Task: estimate the DD-PBE0 on HSE06 geometries result for a nearest-neighbor N_P–H_i pair in gallium monophosphide (GaP) (charge 0, spin 1/2, about C3v symmetry, nucleus: P with 4 Ga at 2.33 to 2.36 Å, 2.33 Å from the atom with the most spin, mean of 3 alike) (remark: the isotropic part lacks core polarization).
Answer: A_iso(³¹P) 52.4 MHz and b(³¹P) (A∥ = a + 2b) 12.7 MHz

Q: What does PBEsol on HSE06 geometries give for Na_In in indium monophosphide (InP) (charge -1, spin 1/2, about C3v symmetry, nucleus: P with 4 In at 2.56 Å, 3.86 Å from the atom with the most spin, mean of 3 alike) (remark: the isotropic part lacks core polarization; in a test radical the isotropic part was over 25% off the all-electron value)?
A: The A_iso(³¹P) is 22.7 MHz and the b(³¹P) (A∥ = a + 2b) is 18.4 MHz.